formula & space group & functional & maximum on-site magnetic moment [μB] & magnetisation μ0M [T] & energy by which FM order is favored over the best competing order [meV per magnetic atom] \\
\hline
Lu2CoMoO6 & P21/m & r2SCAN+U & 2.59 & 0.00 & -20 \\